We ran PBEsol on rescaled r²SCAN geometries on a free-standing 0.7 nm thick (110) film of tantalum (Ta) in Im3̄m (3 atomic layers, with 6.5 O atoms/nm² adsorbed in an ordered layer on the top face, 300 K, current along [001]) (remark: not checked against measurements) and found that its Sharvin conductance per unit width with EF shifted by -0.2 eV is 9.65 G₀/nm, its Sharvin conductance per unit width with EF shifted by -0.1 eV is 9.72 G₀/nm, its Sharvin conductance per unit width with EF shifted by +0.1 eV is 9.98 G₀/nm and its Sharvin conductance per unit width with EF shifted by +0.2 eV is 9.99 G₀/nm. When a free-standing 4.1 nm thick (0001) film of osmium (Os) in P6₃/mmc (19 atomic layers, 300 K, current along [11-20]) is calculated with RPBE on rescaled r²SCAN geometries (remark: not checked against measurements; a lower magnetic state may have been missed), the Sharvin conductance per unit width with EF shifted by -0.2 eV is 62.6 G₀/nm, the Sharvin conductance per unit width with EF shifted by -0.1 eV is 63.3 G₀/nm, the Sharvin conductance per unit width with EF shifted by +0.1 eV is 65.8 G₀/nm and the Sharvin conductance per unit width with EF shifted by +0.2 eV is 67.7 G₀/nm. When a free-standing 1.78 nm thick (10-10) film of TaN in P-6m2 (14 atomic layers, unlike faces with the top one Ta-terminated, 300 K, current along [1-210]) is calculated with PBEsol on rescaled r²SCAN geometries (remark: not checked against measurements), the ballistic conductance per unit width G/W is 9.98 G₀/nm, the ballistic conductance per unit cross-sectional area is 0.437 ×10¹⁵ S/m², the per-area ballistic conductance ratio (G/A)/(G/A)_bulk is 9.40 and the σ/σ_bulk (same constant τ) is 9.33. We ran r2SCAN on a free-standing 1.16 nm thick (100) film of iridium (Ir) in Fm3̄m (6 atomic layers, with 6.7 H atoms/nm² adsorbed in an ordered layer on the top face, 300 K, current along [011]) (remark: not checked against measurements) and found that its Sharvin conductance per unit width with EF shifted by -0.2 eV is 20.7 G₀/nm, its Sharvin conductance per unit width with EF shifted by -0.1 eV is 19.6 G₀/nm, its Sharvin conductance per unit width with EF shifted by +0.1 eV is 19.3 G₀/nm and its Sharvin conductance per unit width with EF shifted by +0.2 eV is 19.3 G₀/nm. We ran r2SCAN on a free-standing 0.67 nm thick (010) film of NiSi in Pnma (4 atomic layers, with 3.5 H atoms/nm² adsorbed in an ordered layer on the top face, 300 K, current along [100]) (remark: not checked against measurements) and found that its Sharvin conductance per unit width with EF shifted by -0.2 eV is 3.26 G₀/nm, its Sharvin conductance per unit width with EF shifted by -0.1 eV is 3.79 G₀/nm, its Sharvin conductance per unit width with EF shifted by +0.1 eV is 4.10 G₀/nm and its Sharvin conductance per unit width with EF shifted by +0.2 eV is 5.01 G₀/nm. When a free-standing 3.07 nm thick (111) film of cobalt disilicide (CoSi₂) in Fm3̄m (30 atomic layers, both faces Si-terminated and cut 0.77 Å above the next Co layer, with 8.2 F atoms/nm² adsorbed in an ordered layer on the top face, 300 K, current along [10-1]) is calculated with PBEsol on rescaled r²SCAN geometries (remark: not checked against measurements), the Sharvin conductance per unit width with EF shifted by -0.2 eV is 31.3 G₀/nm, the Sharvin conductance per unit width with EF shifted by -0.1 eV is 30.2 G₀/nm, the Sharvin conductance per unit width with EF shifted by +0.1 eV is 25.9 G₀/nm and the Sharvin conductance per unit width with EF shifted by +0.2 eV is 23.7 G₀/nm. We ran PBEsol + non-self-consistent spin-orbit coupling on rescaled r²SCAN geometries on a free-standing 0.48 nm thick (111) film of gold (Au) in Fm3̄m (2 atomic layers, 300 K, current along [10-1]) (remark: not checked against measurements) and found that its Sharvin conductance per unit width with EF shifted by -0.2 eV is 5.72 G₀/nm, its Sharvin conductance per unit width with EF shifted by -0.1 eV is 6.07 G₀/nm, its Sharvin conductance per unit width with EF shifted by +0.1 eV is 6.31 G₀/nm and its Sharvin conductance per unit width with EF shifted by +0.2 eV is 6.13 G₀/nm. We ran PBEsol on rescaled r²SCAN geometries on a free-standing 0.68 nm thick (110) film of WSi2 in I4/mmm (3 atomic layers, with 5.6 N atoms/nm² adsorbed in an ordered layer on the top face, 300 K, current along [1-10]) (remark: not checked against measurements) and found that its ballistic conductance per unit width G/W is 6.20 G₀/nm, its ballistic conductance per unit cross-sectional area is 0.705 ×10¹⁵ S/m², its per-area ballistic conductance ratio (G/A)/(G/A)_bulk is 5.13, its σ/σ_bulk (same constant τ) is 2.29 and its ballistic conductance normalized to the clean-film value in the same crystallographic direction is 0.845. When a free-standing 1.86 nm thick (111) film of copper (Cu) in Fm3̄m (9 atomic layers, with 9 H atoms/nm² adsorbed in an ordered layer on the top face, 300 K, current along [10-1]) is calculated with r2SCAN (remark: not checked against measurements), the Sharvin conductance per unit width with EF shifted by -0.2 eV is 19.7 G₀/nm, the Sharvin conductance per unit width with EF shifted by -0.1 eV is 19.4 G₀/nm, the Sharvin conductance per unit width with EF shifted by +0.1 eV is 18.8 G₀/nm and the Sharvin conductance per unit width with EF shifted by +0.2 eV is 19.2 G₀/nm. We ran r2SCAN on a free-standing 1.18 nm thick (001) film of niobium arsenide (NbAs) in I4₁md (8 atomic layers, unlike faces with the top one Nb-terminated, with 8.3 Cl atoms/nm² adsorbed in an ordered layer on the top face, 300 K, current along the more conductive in-plane <100> axis) (remark: not checked against measurements) and found that its ballistic conductance per unit width G/W is 7.11 G₀/nm, its ballistic conductance per unit cross-sectional area is 0.468 ×10¹⁵ S/m², its per-area ballistic conductance ratio (G/A)/(G/A)_bulk is 9.27 and its σ/σ_bulk (same constant τ) is 7.91. We ran PBEsol + non-self-consistent spin-orbit coupling on rescaled r²SCAN geometries on a free-standing 1.08 nm thick (010) film of PtSi in Pnma (6 atomic layers, 300 K, current along [001]) (remark: not checked against measurements) and found that its ballistic conductance per unit width G/W is 4.67 G₀/nm, its ballistic conductance per unit cross-sectional area is 0.336 ×10¹⁵ S/m², its per-area ballistic conductance ratio (G/A)/(G/A)_bulk is 0.861 and its σ/σ_bulk (same constant τ) is 0.494. When a free-standing 1.13 nm thick (110) film of copper dialuminide (CuAl₂) in I4/mcm (11 atomic layers, both faces Al-terminated and cut 0.77 Å above the next Cu layer, 300 K, current along [1-1-1]) is calculated with r2SCAN (remark: not checked against measurements), the Sharvin conductance per unit width with EF shifted by -0.2 eV is 13.2 G₀/nm, the Sharvin conductance per unit width with EF shifted by -0.1 eV is 12.7 G₀/nm, the Sharvin conductance per unit width with EF shifted by +0.1 eV is 13.2 G₀/nm and the Sharvin conductance per unit width with EF shifted by +0.2 eV is 13.5 G₀/nm. When a free-standing 0.63 nm thick (100) film of molybdenum (Mo) in Im3̄m (4 atomic layers, 300 K, current along [001]) is calculated with RPBE on rescaled r²SCAN geometries (remark: not checked against measurements; functionals differ widely on its moments), the ballistic conductance per unit width G/W is 11.0 G₀/nm, the ballistic conductance per unit cross-sectional area is 1.34 ×10¹⁵ S/m², the per-area ballistic conductance ratio (G/A)/(G/A)_bulk is 1.08 and the σ/σ_bulk (same constant τ) is 0.524. We ran r2SCAN on a free-standing 1.06 nm thick (110) film of IrAl in Pm-3m (5 atomic layers, 300 K, current along [1-10]) (remark: not checked against measurements) and found that its ballistic conductance per unit width G/W is 7.23 G₀/nm, its ballistic conductance per unit cross-sectional area is 0.529 ×10¹⁵ S/m², its per-area ballistic conductance ratio (G/A)/(G/A)_bulk is 1.73 and its σ/σ_bulk (same constant τ) is 1.49. When a free-standing 0.72 nm thick (110) film of scandium trialuminide (Al₃Sc) in Pm3̄m (5 atomic layers, both faces Al-terminated, with 4.2 O atoms/nm² adsorbed in an ordered layer on the top face, 300 K, current along [1-10]) is calculated with RPBE on rescaled r²SCAN geometries (remark: not checked against measurements), the Sharvin conductance per unit width with EF shifted by -0.2 eV is 3.23 G₀/nm, the Sharvin conductance per unit width with EF shifted by -0.1 eV is 2.80 G₀/nm, the Sharvin conductance per unit width with EF shifted by +0.1 eV is 2.89 G₀/nm and the Sharvin conductance per unit width with EF shifted by +0.2 eV is 3.12 G₀/nm. When a free-standing 1.17 nm thick (110) film of niobium (Nb) in Im3̄m (5 atomic layers, 300 K, current along [001]) is calculated with PBEsol on rescaled r²SCAN geometries (remark: not checked against measurements), the ballistic conductance per unit width G/W is 24.9 G₀/nm, the ballistic conductance per unit cross-sectional area is 1.66 ×10¹⁵ S/m², the per-area ballistic conductance ratio (G/A)/(G/A)_bulk is 0.843 and the σ/σ_bulk (same constant τ) is 0.788. We ran PBEsol on rescaled r²SCAN geometries on a free-standing 0.22 nm thick (110) film of tungsten (W) in Im3̄m (1 atomic layer, 300 K, current along [001]) (remark: not checked against measurements) and found that its Sharvin conductance per unit width with EF shifted by -0.2 eV is 9.70 G₀/nm, its Sharvin conductance per unit width with EF shifted by -0.1 eV is 10.0 G₀/nm, its Sharvin conductance per unit width with EF shifted by +0.1 eV is 9.71 G₀/nm and its Sharvin conductance per unit width with EF shifted by +0.2 eV is 9.69 G₀/nm. We ran r2SCAN on a free-standing 2.95 nm thick (110) film of ruthenium aluminide (RuAl) in Pm3̄m (14 atomic layers, 300 K, current along [1-10]) (remark: not checked against measurements; magnetic here, unlike the bulk, perhaps spuriously; functionals differ widely on its moments) and found that its ballistic conductance per unit width G/W is 35.2 G₀/nm, its ballistic conductance per unit cross-sectional area is 0.923 ×10¹⁵ S/m², its per-area ballistic conductance ratio (G/A)/(G/A)_bulk is 0.678, its σ/σ_bulk (same constant τ) is 0.569 and its relative contribution of the majority spin channel to the total ballistic conductance is 46 %. When a free-standing 0.46 nm thick (110) film of titanium disilicide (TiSi₂) in Cmcm (8 atomic layers, both faces Si-terminated and cut 0.40 Å above the next Si layer, 300 K, current along [1-10]) is calculated with PBEsol on rescaled r²SCAN geometries (remark: not checked against measurements), the ballistic conductance per unit width G/W is 4.05 G₀/nm, the ballistic conductance per unit cross-sectional area is 0.694 ×10¹⁵ S/m², the per-area ballistic conductance ratio (G/A)/(G/A)_bulk is 2.76 and the σ/σ_bulk (same constant τ) is 2.46. When a free-standing 1.46 nm thick (100) film of PtAl in P2₁3 (12 atomic layers, both faces Al/Pt-terminated and cut 0.92 Å above the next Al/Pt layer, 300 K, current along the more conductive in-plane <100> axis) is calculated with r2SCAN (remark: not checked against measurements), the ballistic conductance per unit width G/W is 4.88 G₀/nm, the ballistic conductance per unit cross-sectional area is 0.258 ×10¹⁵ S/m², the per-area ballistic conductance ratio (G/A)/(G/A)_bulk is 1.28 and the σ/σ_bulk (same constant τ) is 1.17. We ran PBEsol + non-self-consistent spin-orbit coupling on rescaled r²SCAN geometries on a free-standing 1.15 nm thick (100) film of zirconium nitride (ZrN) in Fm3̄m (5 atomic layers, 300 K, current along [011]) (remark: not checked against measurements) and found that its Sharvin conductance per unit width with EF shifted by -0.2 eV is 14.6 G₀/nm, its Sharvin conductance per unit width with EF shifted by -0.1 eV is 14.9 G₀/nm, its Sharvin conductance per unit width with EF shifted by +0.1 eV is 15.6 G₀/nm and its Sharvin conductance per unit width with EF shifted by +0.2 eV is 15.5 G₀/nm. We ran PBEsol on rescaled r²SCAN geometries on a free-standing 0.69 nm thick (112) film of Al3Ti in I4/mmm (D022 structure, 3 atomic layers, 300 K, current along [1-10]) (remark: not checked against measurements; functionals differ widely on its moments) and found that its ballistic conductance per unit width G/W is 4.85 G₀/nm, its ballistic conductance per unit cross-sectional area is 0.549 ×10¹⁵ S/m², its per-area ballistic conductance ratio (G/A)/(G/A)_bulk is 1.12 and its σ/σ_bulk (same constant τ) is 0.533. When a free-standing 2.28 nm thick (001) film of tantalum phosphide (TaP) in I4₁md (16 atomic layers, unlike faces with the top one Ta-terminated, 300 K, current along the more conductive in-plane <100> axis) is calculated with PBEsol on rescaled r²SCAN geometries (remark: not checked against measurements; functionals differ widely on its moments), the ballistic conductance per unit width G/W is 11.9 G₀/nm, the ballistic conductance per unit cross-sectional area is 0.408 ×10¹⁵ S/m², the per-area ballistic conductance ratio (G/A)/(G/A)_bulk is 8.01 and the σ/σ_bulk (same constant τ) is 5.85. When a free-standing 0.66 nm thick (0001) film of niobium disilicide (NbSi₂) in P6₂22 (3 atomic layers, 300 K, current along [11-20]) is calculated with PBEsol + non-self-consistent spin-orbit coupling on rescaled r²SCAN geometries (remark: not checked against measurements), the ballistic conductance per unit width G/W is 5.16 G₀/nm, the ballistic conductance per unit cross-sectional area is 0.610 ×10¹⁵ S/m², the per-area ballistic conductance ratio (G/A)/(G/A)_bulk is 1.69 and the σ/σ_bulk (same constant τ) is 1.44. We ran PBEsol + non-self-consistent spin-orbit coupling on rescaled r²SCAN geometries on a free-standing 2.41 nm thick (0001) film of tungsten carbide (WC) in P6̄m2 (17 atomic layers, both faces W-terminated, 300 K, current along [1-100]) (remark: not checked against measurements) and found that its Sharvin conductance per unit width with EF shifted by -0.2 eV is 12.9 G₀/nm, its Sharvin conductance per unit width with EF shifted by -0.1 eV is 11.2 G₀/nm, its Sharvin conductance per unit width with EF shifted by +0.1 eV is 9.94 G₀/nm and its Sharvin conductance per unit width with EF shifted by +0.2 eV is 9.00 G₀/nm. We ran r2SCAN on a free-standing 0.35 nm thick (001) film of dinickel silicide (Ni₂Si) in Pnma (6 atomic layers, both faces Ni-terminated and cut 0.64 Å above the next Si layer, 300 K, current along [100]) (remark: not checked against measurements) and found that its ballistic conductance per unit width G/W is 3.15 G₀/nm, its ballistic conductance per unit cross-sectional area is 0.697 ×10¹⁵ S/m², its per-area ballistic conductance ratio (G/A)/(G/A)_bulk is 1.02 and its σ/σ_bulk (same constant τ) is 0.778. We ran r2SCAN on a free-standing 0.21 nm thick (100) film of Cu₃Al in Pmmn (with the a axis shorter than b, 1 atomic layer, 300 K, current along [001]) (remark: not checked against measurements) and found that its ballistic conductance per unit width G/W is 4.12 G₀/nm, its ballistic conductance per unit cross-sectional area is 1.53 ×10¹⁵ S/m², its per-area ballistic conductance ratio (G/A)/(G/A)_bulk is 1.62 and its σ/σ_bulk (same constant τ) is 1.91. We ran PBEsol on rescaled r²SCAN geometries on a free-standing 0.76 nm thick (100) film of rhodium (Rh) in Fm3̄m (4 atomic layers, 300 K, current along [001]) (remark: not checked against measurements; functionals differ widely on its moments) and found that its Sharvin conductance per unit width with EF shifted by -0.2 eV is 22.0 G₀/nm, its Sharvin conductance per unit width with EF shifted by -0.1 eV is 24.6 G₀/nm, its Sharvin conductance per unit width with EF shifted by +0.1 eV is 19.8 G₀/nm and its Sharvin conductance per unit width with EF shifted by +0.2 eV is 15.5 G₀/nm. We ran PBEsol + non-self-consistent spin-orbit coupling on a free-standing 0.68 nm thick (111) film of Pt in Fm-3m (3 atomic layers, 300 K, current along [10-1]) (remark: not checked against measurements) and found that its Sharvin conductance per unit width with EF shifted by -0.2 eV is 14.7 G₀/nm, its Sharvin conductance per unit width with EF shifted by -0.1 eV is 14.4 G₀/nm, its Sharvin conductance per unit width with EF shifted by +0.1 eV is 13.7 G₀/nm and its Sharvin conductance per unit width with EF shifted by +0.2 eV is 14.2 G₀/nm. When a free-standing 1.11 nm thick (0001) film of MoP in P-6m2 (7 atomic layers, both faces Mo-terminated, with 5.5 O atoms/nm² adsorbed in an ordered layer on the top face, 300 K, current along [1-100]) is calculated with PBEsol + non-self-consistent spin-orbit coupling on rescaled r²SCAN geometries (remark: not checked against measurements), the ballistic conductance per unit width G/W is 8.03 G₀/nm, the ballistic conductance per unit cross-sectional area is 0.563 ×10¹⁵ S/m², the per-area ballistic conductance ratio (G/A)/(G/A)_bulk is 0.909, the σ/σ_bulk (same constant τ) is 0.405 and the ballistic conductance normalized to the clean-film value in the same crystallographic direction is 0.821. We ran PBEsol on rescaled r²SCAN geometries on a free-standing 0.46 nm thick (111) film of Mo₃Al in Pm3̄n (7 atomic layers, both faces Al-terminated, 300 K, current along [1-21]) (remark: not checked against measurements) and found that its ballistic conductance per unit width G/W is 2.56 G₀/nm, its ballistic conductance per unit cross-sectional area is 0.430 ×10¹⁵ S/m², its per-area ballistic conductance ratio (G/A)/(G/A)_bulk is 0.850 and its σ/σ_bulk (same constant τ) is 0.319. We ran PBEsol on rescaled r²SCAN geometries on a free-standing 0.41 nm thick (11-20) film of ruthenium (Ru) in P6₃/mmc (3 atomic layers, 300 K, current along [1-100]) (remark: not checked against measurements; functionals differ widely on its moments) and found that its Sharvin conductance per unit width with EF shifted by -0.2 eV is 3.17 G₀/nm, its Sharvin conductance per unit width with EF shifted by -0.1 eV is 4.45 G₀/nm, its Sharvin conductance per unit width with EF shifted by +0.1 eV is 6.83 G₀/nm and its Sharvin conductance per unit width with EF shifted by +0.2 eV is 7.92 G₀/nm.